r2SCAN+rVV10 with HSE06 band edges run on β-YF3-structured YF3(010)–Zr(0001) interface finished: ΦBn = 3.00 eV
r2SCAN+rVV10 with HSE06 band edges run on Fm-3m Al(111) on P21/c La2SiO5(100) (remark: this method failed a lab check: a barrier's change between two metals on one substrate) finished: ΦBn = 2.01 eV, ΦBp = 4.23 eV
r2SCAN+rVV10 with HSE06 band edges run on single-layer MoSSe (S side down) supported on TiS2 (remark: this method failed a lab check: a barrier's change between two contacts, against spectra) finished: ΦBn = 1.40 eV, ΦBp = 0.552 eV
r2SCAN+rVV10 with HSE06 band edges run on cubic AlP(110) contacted by hexagonal Hf5Ge3(10-10) (remark: this method failed a lab check: a barrier's change between two metals on one substrate) finished: ΦBn = 0.677 eV, ΦBp = 1.59 eV
r2SCAN+rVV10 with HSE06 band edges run on cubic CaF2(111) contacted by cubic LaNi2(111) (remark: this method failed a lab check: a barrier's change between two metals on one substrate) finished: ΦBn = 2.28 eV, ΦBp = 7.21 eV
r2SCAN+rVV10 with HSE06 band edges run on hexagonal AlN(11-20) contacted by orthorhombic SrSn(010), coincidence cell 2 (remark: this method failed a lab check: a barrier's change between two metals on one substrate) finished: ΦBn = 1.95 eV, ΦBp = 3.69 eV
r2SCAN with HSE06 band edges run on ZrC on InP(110) (remark: this method failed a lab check: a barrier's change between two contacts on one III–V crystal; this method failed a lab check: a barrier's change between two nitrides or other such compounds on Si or Ge) finished: ΦBn = 0.170 eV, ΦBp = 1.17 eV
r2SCAN with HSE06 band edges run on In on InAs(100) (remark: this method failed a lab check: a barrier's change between two contacts on one III–V crystal; this method failed a lab check: a barrier's change between two nitrides or other such compounds on Si or Ge) finished: ΦBn = -0.283 eV, ΦBp = 0.532 eV
r2SCAN with HSE06 band edges run on Sr on InAs(110) (remark: this method failed a lab check: a barrier's change between two contacts on one III–V crystal; this method failed a lab check: a barrier's change between two nitrides or other such compounds on Si or Ge) finished: ΦBn = -0.671 eV, ΦBp = 0.920 eV
r2SCAN+rVV10 with HSE06 band edges run on P63/mmc Ru(10-10) on Pm-3m SrTiO3(100) (remark: this method failed a lab check: a barrier's change between two metals on one substrate) finished: ΦBn = 0.648 eV, ΦBp = 2.69 eV; vs measured: Ru on SrTiO3: Schottky barrier for electrons 1.5 eV (film, approximate, internal photoemission)
r2SCAN with HSE06 band edges run on Ni2Si on InAs(110) (remark: this method failed a lab check: a barrier's change between two contacts on one III–V crystal; this method failed a lab check: a barrier's change between two nitrides or other such compounds on Si or Ge) finished: ΦBn = -0.423 eV, ΦBp = 0.672 eV
r2SCAN+rVV10 with HSE06 band edges run on cubic SrS(100) contacted by hexagonal VP(10-10) (remark: this method failed a lab check: a barrier's change between two metals on one substrate) finished: ΦBn = 2.26 eV, ΦBp = 1.15 eV
r2SCAN+rVV10 with HSE06 band edges run on rhombohedral NaErS2(0001) contacted by monoclinic Ta2Te3(20-1) (remark: this method failed a lab check: a barrier's change between two metals on one substrate; 4f levels left out) finished: ΦBn = 2.85 eV, ΦBp = 0.292 eV
r2SCAN+rVV10 with HSE06 band edges run on rock salt-structured MgO(001)–V(110) interface finished: ΦBn = 2.43 eV
r2SCAN with HSE06 band edges run on ScSi on InAs(110) (remark: this method failed a lab check: a barrier's change between two contacts on one III–V crystal; this method failed a lab check: a barrier's change between two nitrides or other such compounds on Si or Ge) finished: ΦBn = -0.376 eV, ΦBp = 0.625 eV
r2SCAN with HSE06 band edges run on Ca5Si3 on Si(111) finished: ΦBn = 0.638 eV, ΦBp = 0.481 eV
r2SCAN with HSE06 band edges run on Zn on GaP(110) (remark: this method failed a lab check: a barrier's change between two contacts on one III–V crystal; this method failed a lab check: a barrier's change between two nitrides or other such compounds on Si or Ge) finished: ΦBn = 1.42 eV, ΦBp = 0.819 eV
r2SCAN with HSE06 band edges run on K on Ge(110) finished: ΦBn = 0.652 eV, ΦBp = 0.000242 eV
r2SCAN with HSE06 band edges run on Ga on Cd2SeTe(001) (remark: this method failed a lab check: a barrier's change between two contacts on one III–V crystal; this method failed a lab check: a barrier's change between two nitrides or other such compounds on Si or Ge) finished: ΦBn = -0.0877 eV, ΦBp = 1.18 eV
r2SCAN with HSE06 band edges run on HfSi2 on ZnS(110) (remark: this method failed a lab check: a barrier's change between two contacts on one III–V crystal; this method failed a lab check: a barrier's change between two nitrides or other such compounds on Si or Ge) finished: ΦBn = 1.15 eV, ΦBp = 2.21 eV
r2SCAN+rVV10 with HSE06 band edges run on cubic CaS(100) contacted by W(100) (Im-3m) (remark: this method failed a lab check: a barrier's change between two metals on one substrate) finished: ΦBn = 0.350 eV, ΦBp = 3.05 eV
r2SCAN with HSE06 band edges run on RuO2 on BeTe(001) (remark: this method failed a lab check: a barrier's change between two contacts on one III–V crystal; this method failed a lab check: a barrier's change between two nitrides or other such compounds on Si or Ge) finished: ΦBn = 2.51 eV, ΦBp = -0.101 eV
r2SCAN+rVV10 with HSE06 band edges run on rutile-structured ZnF2(100)–Rh(001) interface finished: ΦBn = 2.11 eV
r2SCAN+rVV10 with HSE06 band edges run on Pm-3m NbIr3(100) on F-43m BeTe(100), fit 2 (remark: this method failed a lab check: a barrier's change between two metals on one substrate) finished: ΦBn = 2.24 eV, ΦBp = 0.140 eV